crystal, space group, case, measured, method, remark, electron effective mass [electron masses]
InBN₂, "P3m1, trigonal", -, -, DFT-PBEsol, -, 0.18
Pb₂ZrTiO₆, "Imm2, orthorhombic", -, -, LDA+U, doubtful, 0.29
Lu₂Ge₂O₅, "P3̄m1, trigonal", -, -, DFT-PBE, -, 0.42
Al₂ZrO₅, "Cmcm, orthorhombic", -, -, DFT-PBEsol, -, 1.46
BaPbTi₂O₆, "P4/mmm, tetragonal", -, -, DFT-r2SCAN, doubtful, 0.69
SnGe₂Si₃N₈, "C2, monoclinic", -, -, DFT-PBEsol, -, 0.31
Al₂O₃, "R3m, rhombohedral", "+2.4% uniaxial strain along [0001], other dimensions held", -, GLLB-SC, -, 0.41
lime (CaO), -, -, "CaO (phase not stated): electron mass = 0.5 m_e (700 K, Hall mobility)", DFT (LDA), -, 0.56